Simulation summary

According to r²SCAN+rVV10, PH₃ adsorbed on H-terminated Ge(110), with one H on each top Ge atom (associative (non-dissociative) adsorption at 0.74 nm⁻²) has a q_ads (Bader, net) of 0.00 e and a vacuum level shift ΔE_vac due to adsorption of -0.10 eV.

According to DD-RSH-CAM, In on Zr's site in HfZrO4 [P-1] (an ordered alloy) (remark: this method missed its lab check) has a charge-state transition level (+1/−1) referenced to the VBM of 1.63 eV.

According to PBE0-D3(BJ) on r²SCAN+rVV10 geometries, the reaction Zn-O + HCl → Zn-Cl + H-O of one molecule with one Zn-O bond in vitreous ZnSnO₃ (attack on Zn in one ZnO6 unit, breaking a representative 2.1 Å bond to O with 3 Zn and 1 Sn neighbors at 89°, 107° and 148° to that bond) (remark: a learned potential made the glass) has a calculated band gap at Γ of the host cell before the molecule is added of 3.13 eV.

According to RPBE on r²SCAN geometries, Ga on Zr's site in ZrB2 [P6/mmm] (remark: not checked against measurements; may not be converged with the cell's size) has a Ga impurity formation energy, referenced to bulk Ga and bulk Zr of 4.99 eV.

At the rev-vdW-DF2 level, the reaction Rh(EtCp)(cod)* + O* → Rh(cyclo[CCH2CH2CHCHCH2CH2CH])(EtCp)* + OH* on Rh(211) precovered with 7.9 O per nm² (1.78 nm² cell, cod: 1,5-cyclooctadiene) (remark: this method missed its lab check on clean surfaces' barriers; the barrier may be too high, as the path starts above the reactants' lowest state; the surface itself rearranges; it binds differently on the clean surface; the clean surface's cell may differ in width) shows a ΔEa,app (covered − clean), with gas-phase reference states of 3.48 eV.

At the PBEsol on rescaled r²SCAN geometries level, mode I cleavage on (210) in nickel monoaluminide (NiAl) [Pm3̄m, #221] (complementary Ni- and Al-terminated surfaces, initial interplanar distance 0.64 Å at the cleavage plane) (remark: not checked against measurements; may be of another magnetic state) shows an ideal work of separation to form two surfaces relaxed with (1×1) periodicity of 4.54 J/m², an unrelaxed work of separation (both surfaces combined) of 4.76 J/m² and a maximum traction under rigid separation (estimated at the r2SCAN peak-traction opening) of 26.9 GPa.

At the r²SCAN on HSE06 geometries level, an Ag-for-Al substitution in wurtzite aluminum nitride (charge +1, spin 3/2, about C3v symmetry, nucleus: Ag with 4 N at 2.12 to 2.13 Å, part of the defect and with the most spin) (remark: transition-metal guests' couplings missed their lab check; the orbital term is left out, and may be large) shows a ¹⁰⁷Ag dipolar hyperfine coupling T (A∥ = a_iso + 2T) of 0.61 MHz.

According to HSE06 on r²SCAN geometries, a Zn atom (bonded to 4 O at 1.92 to 2.07 Å) in a-GaZnO (Ga:Zn = 1:5) (defect-free quenched configuration #6) (remark: such values missed their lab check; a learned potential made the glass) has a ⁶⁷Zn quadrupolar coupling constant C_Q of -18.1 MHz.

At the r²SCAN+rVV10 level, a single W adatom on one layer of pseudomorphic Cu on Ir(111) (remark: this method missed its lab check on metal adatoms; the added element's arrangement is assumed; one such structure, met by chance) shows an adsorption energy of the atom from vacuum, after it has incorporated into or reconstructed the surface of -6.946 eV.

At the G0W0@ωB97X-D3(BJ)//ωB97X-D3(BJ) level, gaseous AlMeEt (name: ethyl(methyl)aluminium) (remark: not checked against measurements) shows an electron binding energy of occupied level 1, numbered downward from the highest with degenerate levels taken together of 7.2 eV, an electron binding energy of occupied level 2, numbered downward from the highest with degenerate levels taken together of 9.5 eV, an electron binding energy of occupied level 3, numbered downward from the highest with degenerate levels taken together of 10.0 eV, an electron binding energy of occupied level 4, numbered downward from the highest with degenerate levels taken together of 11.9 eV, an electron binding energy of occupied level 5, numbered downward from the highest with degenerate levels taken together of 12.4 eV and an electron binding energy of occupied level 6, numbered downward from the highest with degenerate levels taken together of 12.5 eV.

According to ωB97X-D3(BJ), gas-phase ligand exchange between Al(CH₃)₂Cl and SnCl₄ to form Al(CH₃)Cl₂ and Sn(CH₃)Cl₃ has a r(Al–Cl) for the bond formed in the first product of 2.09 angstrom, an Al-Cl Mayer BO (bond formed, product 1) of 1.21, a Hirshfeld stockholder charge on the first product's aluminum atom of 0.56 e, a length of the new tin–carbon bond in the second reaction product of 2.10 angstrom, a second-product Mayer bond order for the newly created Sn–C bond of 1.08 and a Hirshfeld charge on Sn in the second product of 0.56 e.

According to RPBE-D3//r²SCAN+rVV10, N₂H₄ on the clean bixbyite In₂O₃(111) surface (associative (non-dissociative) adsorption at 0.56 nm⁻²) has an E_ads (negative for stable adsorption) of -1.23 eV.

At the HSE06 level, an Ag-for-Si substitution in 3C-silicon carbide (3C polytype, charge 0, spin 3/2, about Td symmetry, nucleus: Si with 4 C at 1.89 Å, 5.34 Å from the atom with the most spin, mean of 12 alike) (remark: the isotropic part lacks core polarization) shows an isotropic hyperfine interaction with the ²⁹Si nucleus of 0.50 MHz and a b(²⁹Si) (A∥ = a + 2b) of -0.05 MHz.

At the optB88-vdW//rev-vdW-DF2 level, Ru(cyclo[CCHCHCHCH])Cp adsorbed on Al/Ru-terminated RuAl(110) (remark: the same calculation in rev-vdW-DF2 missed its lab check; an adsorbate's ring lies on the surface, and has nearly left its metal) shows a formation energy E_f with respect to solid ruthenium and gaseous CH₄ and H₂ of 9.80 eV.

According to LAK on r²SCAN geometries, GaSb (F-43m) with Be on 3.12% of the Ga sites (5.5×10²⁰ cm⁻³) (periodic array of neutral dopants, at the undoped r2SCAN+rVV10 lattice, no spin-orbit coupling) (remark: not checked against measurements) has a band velocity at EF normalised to the undoped value after correction for band folding by the dopant array of 0.99, a Fermi-surface spectral weight of the unfolded band of 99 %, a Be-projected weight of the band at EF of 0.6 % and a projection of the pristine host band onto the atom the dopant replaces, at the Fermi surface of 0.8 %.

According to r²SCAN, an O atom (bonded to 1 In and 2 Ga; to 1 In and 3 Ga without the defect; 2.66 Å from the defect) at an O vacancy holding one H (charge -1; as H on metal; the missing O was bonded to 3 Ga; nearest metals Ga at 2.0 Å, Ga at 2.2 Å, Ga at 2.2 Å, Ga at 3.4 Å and In at 3.5 Å) in a-InGaO (In:Ga = 1:5) (remark: such values missed their lab check; a learned potential made the glass; it may ionize in a larger cell; metals trap two of the electrons, and in HSE06 such forms are almost never as stable as charge +1) has a C_Q (e²qQ/h) of ¹⁷O of 6.19 MHz and a η (EFG) of 0.42.

At the r²SCAN on HSE06 geometries level, N on C's site next to O on C's site in C [Fd-3m] (charge 0, spin 1/2, about Cs symmetry, nucleus: C with 4 C at 1.47 to 1.55 Å, 1.47 Å from the atom with the most spin, mean of 2 alike) (remark: in a test radical the isotropic part was over 25% off the all-electron value) shows a ¹³C Fermi contact term a of -30.4 MHz and a ¹³C anisotropic hyperfine parameter b (A∥ = a + 2b) of 1.06 MHz.

At the r²SCAN level, an O atom (bonded to 3 In and 1 Ga; 3.26 Å from the defect) at an O vacancy (charge +2; the missing O was bonded to 4 In; nearest metals In at 2.0 Å, In at 2.2 Å, In at 2.3 Å, In at 2.3 Å and Ga at 3.4 Å) in In-Ga-Zn oxide (amorphous, 10:1:1 metal atomic ratio) (remark: such values missed their lab check; a learned potential made the glass) shows a C_Q (e²qQ/h) of ¹⁷O of -2.16 MHz and a η (EFG) of 0.59.

At the ωB97M-V/SMD//B3LYP-D4 level, the first transition state in the aqueous cleavage of the Si-N bond of Si(NH2)F2-NHSiH3 (a cluster model of silicon nitride) by H2PO4⁻ (3 further explicit waters, etchant at 1 mol/L, associative path; at this point: Si-O forms and H transfer) shows a Si–N(leaving group) Wiberg bond index of 0.83, an IAO partial charge of the central Si of 1.92 e, an IAO charge on the leaving N of -1.19 e and a WBI(Si–O, forming) of 0.20.

According to r²SCAN on HSE06 geometries, a Ga-for-Zr substitution in m-zirconia (charge state +2, total spin 3/2, approximate point group C1) (remark: a lower, rearranged state exists) has a total gallium spin population of -0.01 electrons, a total oxygen spin population of 3.12 electrons and a total zirconium spin population of -0.10 electrons.

At the r²SCAN level, an O vacancy near the interface of amorphous La2O3 on amorphous HfO2 (1.5 Å into the amorphous La2O3 from interface 2, at a site bonded to 1 Hf + 2 La) (remark: one site in one model; the glass itself may hold the carrier; a lower structure may be missing; the same calculation in HSE06 missed its lab check) shows a thermodynamic transition level ε(+2/+1) relative to the valence band maximum of amorphous La₂O₃ of 2.96 eV.

According to r²SCAN on r²SCAN+rVV10 geometries, a Cl atom (in Cl2MoO2; bonded to Mo; one of 2 alike) of reacted MoO2Cl2 (split into Cl2MoO (on O) and O (on Si)) on OH-terminated Si(111) (one OH per surface Si atom) (at a coverage of 0.87/nm²) (remark: an idealized termination; other products may be lower) has a Cl Bader charge (ground state) of -0.57 e, a Q_Bader of Cl (final state, incl. core-hole charge) of 0.08 e, a Bader electron gain ΔN of the adsorbate in response to core ionization (overestimates the transferred charge) of 0.22 and a CLS_max − CLS_min for Cl 2p3/2 over like atoms (initial state) of 0.33 eV.

At the harmonic transition-state theory on RPBE//rev-vdW-DF2 level, the elementary step Al(C₂H₅)₂Cl* + * → Al(C₂H₅)₂* + Cl* on Ni₂Al₃(101̄1) with Al termination shows a log10(kf/s⁻¹) at 200 °C of 8.7, a log10(kf/s⁻¹) at 300 °C of 9.2, a log10(kf/s⁻¹) at 400 °C of 9.6, a log₁₀(k_−1/s⁻¹), reverse step, per site with θ = 1 for each reacting adsorbate, T = 300 °C of 8.2 and a log10 of the reactive sticking coefficient at 300 °C of -0.7.

At the RPBE ΔSCF on r²SCAN+rVV10 geometries level, a Cl atom (in Cl4Mo; bonded to Mo, and to 3 Nb of the surface; one of 4 alike) of the adsorbed product of the step MoCl5 → MoCl4* + Cl* on bare Nb(110) (coverage 0.81 per nm²) (remark: its lab check passed, but had no case like this; the product may have lower forms) shows a BE(Cl 2p3/2) relative to the Fermi edge with single-line experimental calibration of 200.00 eV.

According to ωB97M-V/SMD//B3LYP-D4, the fifth transition state in the aqueous cleavage of the Si-N bond of SiF3-N(SiH3)2 (a cluster model of silicon nitride) by H2O2 (keeping its O-O bond) (3 further explicit waters, etchant at 1 mol/L, associative path; at this point: 3 H transfers) has a Si–N(leaving group) Wiberg bond index of 0.41, an IAO partial charge of the central Si of 1.90 e and an IAO charge on the leaving N of -1.08 e.

According to r²SCAN+rVV10 on rescaled rev-vdW-DF2 geometries, Zr substituting for one Si atom at a depth of 1.5 Å in Si-terminated IrSi(011) (b < a < c setting) (remark: the same calculation in rev-vdW-DF2 missed its lab check on pure metals; a whole plane shifted sideways, so it may depend on the slab's size) has an energy to replace one silicon atom with zirconium using the elemental solids as reservoirs of 0.74 eV.

According to TASK, near-interfacial arsenic vacancy in the Al₂O₃/In₀.₅Ga₀.₅As(110) system (0.6 Å into the In0.5Ga0.5As from interface 1, the upper (110) face of In0.5Ga0.5As against Al2O3, at a site bonded to 1 Al + 2 Ga + 1 In) (remark: one site in one model; includes a wider rearrangement of the stack; not converged with the cell's size; the same calculation in HSE06 missed its lab check) has an effective electron correlation energy, U_eff, of the defect in charge state 0 of -0.09 eV.

According to HSE06 at r²SCAN's lattice, Be on Ga's site next to Si on In's site in CuAu-I ordered InGaAs2 [P-4m2] (In and Ga in alternate (001) planes (the real alloy is mostly random), charge 0, C1 symmetry, local vibrational mode: the 2nd highest of 6) has a harmonic mode frequency ω (64-site supercell, Brillouin zone sampled at one point) of 430 cm-1.

At the optB88-vdW//rev-vdW-DF2 level, SiHCl₂* → SiCl₂* + H* on the Mo/Si-terminated (110) surface of tetragonal MoSi₂ (remark: not checked against measurements) shows a reaction energy with each species adsorbed separately of 0.12 eV.

According to r²SCAN, cubic ZnS:Br (F-43m) with Br_S on 1.56% of S sites, 4.0×10²⁰ cm⁻³ (periodic dopants in the neutral charge state, lattice vectors of the r2SCAN-relaxed undoped host, spin-orbit effects omitted) (remark: not checked against measurements) has an εF − εc of 0.727 eV.

At the r²SCAN+rVV10//rev-vdW-DF2 level, the reaction PtF₆(g) + 3/2 CH₃OH(g) → Pt(s) + 3/2 CO(g) + 6 HF(g), per Pt atom deposited (remark: this method missed its lab check, putting depositions too far uphill) shows an electronic reaction energy ΔEr of -6.09 eV, a thermodynamic driving force as ΔG of reaction at 200 °C, each gas at 1 bar of -9.65 eV, a thermodynamic driving force as ΔG of reaction at 300 °C, each gas at 1 bar of -10.34 eV and a thermodynamic driving force as ΔG of reaction at 400 °C, each gas at 1 bar of -11.02 eV.

According to r²SCAN, nitrogen substituting for oxygen in amorphous indium gallium zinc oxide (In:Ga:Zn = 2:2:1) (at an O position whose bonds measured 1.86 and 1.92 Å to Ga and 2.17 Å to In before the defect was introduced) (remark: a learned potential made the glass; not checked against measurements, and a related check on crystals missed; the RPA puts such levels lower in energy; one site in one model) has a charge-state transition level (+1/−1) under the CBM of 0.71 eV.